Computed values

fluorinated rutile SnO2(110) surface with F coverage of 9.3 nm⁻², ligand transfer F* + BCl3 → Cl* + BFCl2, which hands Cl to a top Sn atom (originally bonded to 5 O and 1 F), 1.29 nm² supercell; RPBE//r2SCAN+rVV10 (remark: not checked against measurements; sensitive to the slab's thickness); initial-state adsorption energy E_ads (negative values indicate binding) 0.24 eV; E_rxn, isolated reactants to isolated products -0.62 eV; final-state energy before desorption, relative to the separated reactants -0.47 eV; E_des of the gaseous product -0.14 eV
GaN(0001), with OH on three in four of the top Ga atoms and H2O on the rest, band of the scissor of OH2 bonded to Ga (the higher in wavenumber of 2 such; one mode per cell), 1.0 nm² cell; PBEsol (remark: not checked against measurements; the slab has an unscreened polarization field); integrated IR absorption intensity per cell, polarised along the surface normal 4.8 km/mol
α-cristobalite SiO2(101) with a single-silanol density of 4.9 nm⁻², band of the C-C stretch of CH bonded to two C and Hf (mixed with the bend of CH bonded to two C and Hf; the highest in wavenumber of 3 such; 2 modes per cell) at the reacting site after the step O-H* + Hf(MeCp)2Me(OMe) → O-Hf(MeCp)2(OMe)* + CH4, 1.6 nm² surface cell; PBEsol (remark: not checked against measurements; the product may have lower forms; rough, from few k-points); infrared intensity per cell, sum of the two in-plane polarizations 38 km/mol
reaction TaI5(g) + 13/8 Si2Cl6(g) + 39/8 H2(g) → TaSi2(s) + 5/4 SiI4(g) + 39/4 HCl(g); RPBE//rev-vdW-DF2 (remark: this method missed its lab check, putting depositions too far uphill); electronic energy of reaction 5.42 eV; Gibbs free energy of reaction at 200 °C and 1 bar partial pressure of each gas 2.90 eV; Gibbs free energy of reaction at 300 °C and 1 bar partial pressure of each gas 2.39 eV; Gibbs free energy of reaction at 400 °C and 1 bar partial pressure of each gas 1.89 eV
gas-phase reaction cyclo[CH2CHCHCH2CHCHCHCH] → cyclo[CHCHCHCHCHCHCHCH] + H2; PBE0-D3(BJ) (remark: the same calculation in ωB97M-V missed its lab check on main-group barriers); activation enthalpy at 298 K (one step) 280.0 kJ/mol; S(TS) − S(reactants) at 298 K and 1 bar, single step 0 J/(mol K)
MoSi2(110) surface step MoOBr3(a) → MoBr3(a) + O(a) (tetragonal phase, Mo/Si-terminated); RPBE//rev-vdW-DF2 (remark: no saddle, as the path falls straight to the products); barrier along the proposed path, relative to the adsorbed reactant 0.74 eV
β-Si3N4, point defect Al_Si, charge 0, spin 1/2, about Cs symmetry, nucleus: N with 3 Si at 1.74 to 1.76 Å, 2.82 Å from the atom with the most spin, mean of 2 alike; PBEsol on HSE06 geometries; isotropic hyperfine parameter A_iso of ¹⁴N 4.26 MHz; nitrogen-14 anisotropic hyperfine parameter (A∥ − a)/2 5.26 MHz; quadrupolar coupling constant CQ for nitrogen-14 -1.34 MHz; spin density integrated over the atom's Voronoi cell 0.101 electrons
a-HfO2 (6.7 OH/nm²), reaction O-H* + HfCl4 → O-HfCl3* + HCl at a full inhibitor layer of ethanethiol (bound by EtSH + OH* → C2H5S* + H2O; 3.3 per nm²), less one molecule per cell,, 1.19 nm² supercell, gas pressure 10 Pa; transition-state theory on optB88-vdW//r2SCAN+rVV10 (remark: not checked against measurements; one patch of a glass that a learned potential made; with estimated vibrations); base-10 logarithm of the unimolecular rate constant from the adsorbed state in s⁻¹ at 250 °C 0.0
graphite(0001) slab, one impact of a neutral 5 eV Ar atom, polar angle of incidence 60°, impact parameters of 1.79 Å and 1.37 Å with respect to two first-layer C atoms, surface temperature 0 K, depth counted downward from the top host atom; r2SCAN molecular dynamics (remark: one trajectory, not a mean); distance between the projectile and the closest atom at time 1.3 fs 3.49 Å; distance between the projectile and the closest atom at time 15.6 fs 3.10 Å; distance between the projectile and the closest atom at time 28.6 fs 2.88 Å; distance between the projectile and the closest atom at time 41.6 fs 2.70 Å; distance between the projectile and the closest atom at time 57.2 fs 2.53 Å; distance between the projectile and the closest atom at time 59.8 fs 2.53 Å
zinc-blende SiGe (F-43m), P on Ge's site next to a vacancy of Si, an ordered alloy, charge -2, spin 1/2, about Cs symmetry, nucleus: Si with 4 Ge at 2.40 to 2.41 Å, 6.22 Å from the atom with the most spin, mean of 2 alike; r2SCAN on HSE06 geometries (remark: the isotropic part lacks core polarization); isotropic part of the ²⁹Si hyperfine tensor -8.68 MHz; ²⁹Si anisotropic hyperfine parameter b (with A∥ = a + 2b) -0.96 MHz
amorphous InGaZnO4 cooled from the melt at 270 K/ps, O atom (neighbours Ga at 1.86 Å (which has 5 O), Zn at 1.94 Å (4 O), In at 2.13 Å (5 O); 2.62 Å from the defect) at an O vacancy (charge 0; the missing O was bonded to 2 Ga and 1 Zn; nearest metals Zn at 1.6 Å, Ga at 1.8 Å, Ga at 1.8 Å, Zn at 3.2 Å and In at 3.4 Å); LAK on r2SCAN geometries (remark: such values missed their lab check; a learned potential made the glass); electric quadrupole coupling constant C_Q of the O-17 nucleus -3.34 MHz; EFG tensor asymmetry 0.78
amorphous In-Ga-Zn-O (In:Ga:Zn = 1:3:6), O vacancy (charge +1; the missing O was bonded to 2 Ga and 1 Zn; nearest metals Ga at 1.7 Å, Ga at 1.7 Å, Zn at 2.0 Å, Zn at 3.1 Å and Zn at 3.5 Å); HSE06 (remark: not checked against measurements; a learned potential made the glass); energy with respect to the mean of the two adjacent charge states (positive means this state is never stable) 0.77 eV
the reaction CH3NC(CH3)O* + O* → CH3C(O)NCH2* + OH* on Ru(0001); RPBE//rev-vdW-DF2; transition-state energy relative to the separately adsorbed reactants 1.53 eV
H lattice diffusion in face-centred cubic Rh; r²SCAN (remark: this method missed its lab check); ΔE_sub of H relative to the most stable H state there 1.33 eV; energy penalty for interstitial occupancy by H relative to its most stable state there 0.00 eV
pristine Pt(111), reaction HfCl4 → HfCl3* + Cl* at a full inhibitor layer of acetic acid (bound by AcOH → C2H3O2* + ½ H2; 7.2 per nm²), less one molecule per cell,, surface cell area 1.67 nm²; rev-vdW-DF2//r2SCAN+rVV10 (remark: not checked against measurements; includes a rearrangement of the surface; the inhibitors move aside, over an unknown barrier); reaction energy from the separated reactants to the adsorbed products -1.27 eV
defective WZ Al0.75Sc0.25N ([V_cation] = 4.17% of cation sites, [V_N] = 4.17% of N sites, mutually compensating), zero pressure, single Al34Sc12N46 SQS realization, uniform (no nucleation or domain walls) switching through the layered hexagonal structure; PBEsol (remark: the same calculation in r2SCAN+rVV10 missed its lab check; real films switch at far lower fields); Ec (intrinsic, max. path slope, forward) 9.4 MV/cm; backward-switching intrinsic Ec, from the steepest gradient of the energy–polarization path 11.4 MV/cm
tetragonal (P42/nmc) HfO2 with Al on 12.5% of the cation sites and compensating vacancies on 3.12% of the O sites, clamped to the polar phase's (001) plane at +2% biaxial strain, in its own lowest orientation, one quasi-random Hf28Al4O62 cell; r2SCAN+rVV10 (remark: this method missed its lab check; the tetragonal cell is distorted, and is tetragonal only on average); mean static dielectric constant at fixed strain 25.5; strain-clamped static relative permittivity normal to the film, fourfold axis perpendicular to the film normal 26.6; lowest eigenvalue of the clamped static dielectric tensor 18.3; intermediate principal static dielectric constant at constant strain 25.8; maximum principal value of the clamped static dielectric tensor (constant strain) 32.3
pristine W(110), reaction Mo(cht)(CO)3 → C10H7MoO3* + H* (by C-H scission; Mo(cht)(CO)3 = tricarbonyl(cycloheptatriene)molybdenum), 1.13 nm² supercell, gas pressure 10 Pa; transition-state theory on rev-vdW-DF2//r2SCAN+rVV10 (remark: this method missed its lab check on sticking probabilities); log10 kr (reverse reaction, kr in s⁻¹) at 250 °C 3.4; log10 of the fraction of impinging molecules that react at 250 °C 0.0
elementary step HCOOH* → COOH* + H* on F-covered Mo(110) with 10.7 preadsorbed F atoms per nm², supercell area of 1.12 nm²; optB88-vdW//rev-vdW-DF2 (remark: the same calculation in rev-vdW-DF2 missed its lab check on clean surfaces' barriers; the layer has a lower arrangement that the search missed; the barrier may be too high, as the path starts above the reactants' lowest state; the layer rearranges into a higher form than its reference, and a lower one may exist; any barrier to entering the layer is left out); apparent activation energy relative to the gas-phase reactant -0.89 eV
thermal ALD, film: NiSi, starting surface: NiSi(111), mixed Ni/Si termination, pulse sequence: Ni(PF3)4, SiH4, H2, doses: 10 Pa for 2 s then 100 Pa for 10 s then 100 Pa for 10 s, with 5 s purges; a mean-field microkinetic model on RPBE//rev-vdW-DF2 (worse than guessing on published processes) (remark: this model missed its lab check; no growth of NiSi; that may be false, as this functional puts deposition too far uphill); net number of Ni atoms deposited per unit area per cycle at 100 °C 0.00 atoms/nm²; net number of Si atoms deposited per unit area per cycle at 100 °C 0.00 atoms/nm²; net number of Ni atoms deposited per unit area per cycle at 400 °C 0.00 atoms/nm²; net number of Si atoms deposited per unit area per cycle at 400 °C 0.00 atoms/nm²
clean RuSi(110) surface (CsCl-type structure), primitive 2D unit cell of the surface; r²SCAN; top interlayer relaxation Δd12 (negative = contraction) -0.7 %
r-TiO2 (rutile phase), (111) thin film, +3% in-plane biaxial strain, Cc symmetry; HSE06 on r2SCAN+rVV10 geometries (remark: not checked against measurements); calculated energy band gap 3.51 eV
reaction Mo(N(CH3)2)(NH)* → Mo(N(CH3)2)* + NH* on Mo/N-terminated β-Mo2N(001); optB88-vdW//rev-vdW-DF2 (remark: the same calculation in rev-vdW-DF2 missed its lab check); reaction barrier measured from the adsorbed reactant 1.47 eV
ligand dissociation step CpAl(CH3CH(CH2)CH3) → Al(CH3CH(CH2)CH3) + Cp on NiAl(110) (Al/Ni-terminated, all species adsorbed); r2SCAN+rVV10//rev-vdW-DF2 (remark: the same calculation in rev-vdW-DF2 missed its lab check; the saddle is mainly another motion than the bond's breaking); reaction barrier measured from the adsorbed reactant 0.10 eV